First-principles data

the barium strontium copper oxide BaSrCu3O5 (#38) was studied in rev-vdW-DF2 (remark: doubtful: it includes the strain energy of another functional's geometry), where its mixing energy relative to Sr2Cu3O5 and Ba2Cu3O5 in the Cmmm structure equals 11.99 meV per atom.